Computed values

Within r2SCAN, a Ga atom (neighbours O at 1.80, 1.85 and 1.89 Å; nearest metal Ga at 2.59 Å; 1.95 Å from the defect) with the most spin in its sphere at an O vacancy holding one H (charge 0; as H on metal; the missing O was bonded to 3 Ga; nearest metals Ga at 1.9 Å, Ga at 1.9 Å, Ga at 2.0 Å, Ga at 3.6 Å and Zn at 3.7 Å) in amorphous Ga-Zn mixed oxide with a molar Ga-to-Zn ratio of 5:1 (remark: not checked against measurements; a learned potential made the glass; this method's Ga and In couplings were 30 to 70% too small in two measured radicals; the isotropic part lacks core polarization; this form is never the stable one in HSE06) is found to have an isotropic ⁶⁹Ga hyperfine coupling of 1234 MHz, a principal ⁶⁹Ga hyperfine value (smallest in size) of 1177 MHz, a principal ⁶⁹Ga hyperfine value (middle in size) of 1181 MHz and a principal ⁶⁹Ga hyperfine value (largest in size) of 1342 MHz.
The band of the Si-H stretch of SiH bonded to Ge and two Si (one mode per cell) at the reacting site after the step SiH4(g) → SiH3* + H* (at two bonded surface atoms (bare Ge and bare Ge)) on otherwise hydrogen-terminated Si(110) surface (cell area 1.3 nm²) was studied in PBEsol (remark: not checked against measurements; the product may have lower forms), where its infrared intensity (per cell, field normal to the surface) equals 5.2 km/mol.
Within r2SCAN+SOC, LaRhGe2 in Cmcm (r2SCAN structure, axes c < a < b) is found to have a product ρλ of resistivity and mean free path (constant mean free path, along a) of 12.5 ×10⁻¹⁶ Ω m², a product ρλ of resistivity and mean free path (constant mean free path, along b) of 45.2 ×10⁻¹⁶ Ω m², a product ρλ of resistivity and mean free path (constant mean free path, along c) of 10.3 ×10⁻¹⁶ Ω m² and a product ρλ of resistivity and mean free path (constant mean free path, from the conductivity's mean over directions) of 15.0 ×10⁻¹⁶ Ω m².
Substitutional Mg (MgGe) in germanium (Ge) was studied in r2SCAN, where its unpaired electrons (charge 0) equals 0.0, its unpaired electrons (charge -1) equals 1, its unpaired electrons (charge -2) equals 0.0 and its local moment on the Mg atom (charge -1, in its PAW sphere) equals 0.02 μB.
Within RPBE + Boltzmann transport, tetragonal LaPd2Si2 in I4/mmm, tetragonal (remark: the same calculation in r2SCAN missed its lab check) is found to have a phonon-limited resistivity at 295 K (along a) of 27.0 μΩ cm, a phonon-limited resistivity at 295 K (along c) of 11.2 μΩ cm and a phonon-limited resistivity at 295 K (averaged over directions) of 18.3 μΩ cm.
P21/c HfO2 with 6.25% Sr on the cation sublattice, 3.12% compensating vacancies on the O sublattice and sequential dopant filling of adjacent (010) cation planes (indexed in the polar cell) (fully relaxed Hf30Sr2O62 supercell) was studied in r2SCAN+rVV10 (remark: not checked against measurements), where its energy relative to the polar Pca21 phase equals -19.7 meV per formula unit.
gaseous [(CuH)2]⁺ (doublet, rearranged, cation of: copper monohydride dimer) was studied in ωB97X-D3(BJ), where its Hirshfeld charge on each Cu atom equals 0.61 e, its Hirshfeld charge on each H atom equals -0.11 e, its Hirshfeld spin population on each Cu atom equals 0.29 and its Hirshfeld spin population on each H atom equals 0.20.
N on O's site in amorphous In-Ga-Zn oxide (In:Ga:Zn = 3:1:2) (at an O site originally bonded to Zn at 1.93 Å, Zn at 1.94 Å, In at 2.05 Å) was studied in r2SCAN (remark: a learned potential made the glass; not checked against measurements, and a related check on crystals missed; one site in one model), where its reaction energy of filling the O vacancy (negative if favourable) (from ½N2, charge 0 when empty and -1 when filled, Fermi level at the conduction band minimum) equals 0.93 eV and its reaction energy of filling the O vacancy (negative if favourable) (from ½N2, charge +2 when empty and -1 when filled, Fermi level at the conduction band minimum) equals 0.96 eV.
Within scalar-relativistic r2SCAN, the cadmium–lutetium neutral-atom pair in isolation (most stable electronic state found within the spin-unrestricted approach) is found to have a net number of unpaired spins (0.4 Å apart) of 3, a net number of unpaired spins (0.45 Å apart) of 5, a net number of unpaired spins (0.5 Å apart) of 5, a net number of unpaired spins (0.6 Å apart) of 5, a net number of unpaired spins (0.7 Å apart) of 3 and a net number of unpaired spins (0.8 Å apart) of 3.
The etch step (*N)3SiF + HCl(g) → (*N)2SiClF + *NH (HCl breaking the Si-N back bond) on amorphous Si3N4 terminated with 4.3 F atoms and 4.3 NH groups per nm² (Si site with initial bond lengths Si-F 1.58 Å and Si-N 1.73, 1.77, 1.80 Å, breaking the 1.77 Å bond, 1.16 nm² cell) was studied in HSE06-D3(BJ)//r2SCAN+rVV10 (remark: r2SCAN+rVV10 missed its lab check on barriers; a higher saddle may lie on the way; its edge-sharing tetrahedra may be unusually reactive; one patch of a glass that a learned potential made; one site of one small amorphous model; the saddle covers only a later part of the step; the saddle covers only part of the step; the surface is metastable, as it has a lower form), where its reverse barrier equals 0.49 eV.
A Zn atom (bonded to 4 O at 1.95 to 2.06 Å; 3.2 Å from the defect's centre; 1.8 Å into the amorphous InGaZn4O7 from the interface) at an O vacancy with added 2 H (charge +4; 1.2 Å into the amorphous InGaZn4O7 from the interface) in a stack of a-HfO2 on a-InGaZn4O7 was studied in HSE06 ΔSCF (remark: atoms' shifts narrowly missed their lab check; one small model of the interface; includes a wider rearrangement of the stack; the passivant doesn't stay bonded at the defect), where its core-level Zn 2p binding-energy shift (relative to the mean line inside the amorphous InGaZn4O7 without the defect) equals 0.42 eV.
the gas-phase dissociative ionization e⁻ + BMeBr → BBr + CH3⁺ + 2 e⁻ was studied in B2GP-PLYP-D3(BJ)//ωB97X-D3(BJ) (remark: not checked against measurements), where its thermochemical threshold energy at 0 K equals 12.69 eV.